First-principles data

With RPBE, we obtain for NH3 adsorbed on Mo(110), with half a layer of O in threefold hollows (2×1) (coverage 0.89 per nm², intact) a shortest N(adsorbate)-Mo(surface) bond length of 2.37 angstrom.